Simulation summary

Calculations on Ag₂CuHf [P4/nmm] with DFT-r2SCAN yield a crystallographic density D_x of 11.11 g/cm^3, a cohesive energy of 4.02 eV per atom and a DOS at the Fermi level of 0.324 per eV per atom.

With r2SCAN+U+rVV10, we obtain for AlNi₂BiO₆ [Pna2₁] a crystallographic density D_x of 6.78 g/cm^3 and a decomposition energy ΔE_d (compound minus competing phases) of 35 meV atom⁻¹.